Computed values

r²SCAN run on ZrZnIn₂ (space group P4/mmm) finished: resistivity times mean free path along worst axis = 17.8 ×10⁻¹⁶ Ω m²
r2SCAN + SOC run on K₂PbSeS (space group P2₁/m) finished: r2SCAN gap with the coupling = 1.33 eV
r²SCAN run on ZrPd₉Bi₂ (space group P4/mmm) (remark: metallic, and in good metals electrons carry most of the heat) finished: bulk over shear modulus = 3.60, longitudinal sound speed = 4.13 km/s, transverse sound speed = 1.86 km/s, mean sound speed = 2.10 km/s, Debye temperature = 244 K, minimum lattice thermal conductivity = 0.66 W/(m K)
r2SCAN+rVV10 shifted to the HSE06 gap run on Rb₂NaUTe₄ (space group P2/m) finished: calculated onset above band gap = 0.08 eV, onset of direct absorption at 10 per μm = 1.70 eV, direct absorption at 589 nm = 17 per μm, efficiency of an ideal solar cell 0.5 μm thick by direct absorption = 28.2 %
r²SCAN run on Y₃Rh₂Ga₃ (space group Cmcm) finished: mean Bader charge (Y) = 1.64 e, mean Bader charge (Rh) = -1.44 e, mean Bader charge (Ga) = -0.68 e
r2SCAN+U run on cubic BaFeO₃ finished: plasma frequency = 3.18 eV, rms Fermi velocity = 5.58 ×10⁵ m/s, resistivity times mean free path = 29.9 ×10⁻¹⁶ Ω m², spin polarisation of current = 100 %
r²SCAN run on Rb₂Ga₂Si₃O₁₀ (space group C2) finished: energy above hull = 0.0 meV/atom, cohesive energy = 5.57 eV/atom, density = 3.52 g/cm³
r²SCAN run on Bi₂O₂(SO₃) (space group P1) finished: elastic constant (C11) = 108 GPa, elastic constant (C12) = 26.6 GPa, elastic constant (C13) = 26.7 GPa, elastic constant (C22) = 83.7 GPa, elastic constant (C23) = 38.0 GPa, elastic constant (C33) = 87.5 GPa
r²SCAN run on double perovskite Ca₃OsO₆ finished: mean electron effective mass = 6.40 m_e
r2SCAN+rVV10 shifted to the HSE06 gap run on Cs₂SnP₂Se₆ (space group P2₁/c) finished: refractive index at long wavelengths = 2.39, electronic permittivity = 5.69, refractive index at 589 nm = 2.59, birefringence at long wavelengths = 0.224, birefringence at 589 nm = 0.291, onset of direct absorption at 1 per μm = 2.79 eV
r2SCAN+U run on K₃Co₂F₇ (space group C2) finished: hole mass (along b) = 17 m_e, hole mass (along c) = 18 m_e
r²SCAN run on NdIr₂Ge₂ (space group P4/nmm) finished: colour CIELAB (L*) = 76, colour CIELAB (a*) = -2, colour CIELAB (b*) = 8, colour CIELAB (C*) = 8
r²SCAN run on NiGe₂ (space group C2/m) finished: states at the Fermi level = 0.30 per eV per atom
r²SCAN run on Ce₂CoSi₃ (space group P6/mmm) finished: field gradient Vzz (Co) = 4.87 ×10²¹ V/m², field gradient's asymmetry (Co) = 0.00, quadrupole coupling size (Co) = 49.5 MHz, highest NQR line (Co) = 10.6 MHz, field gradient Vzz (Si) = 2.38 ×10²¹ V/m², field gradient's asymmetry (Si) = 0.34
r²SCAN run on LiCa₂Pt₄Ge₃ (space group P4̄m2) finished: interband ε2 (0.5 eV) = 52, interband ε2 (0.75 eV) = 44, interband ε2 (1 eV) = 27, interband ε2 (1.25 eV) = 28, interband ε2 (1.5 eV) = 24, interband ε2 (2 eV) = 11
r²SCAN run on CsCl-type SmTl (remark: 4f levels left out) finished: calculated band gap with spin-orbit coupling = 0.00 eV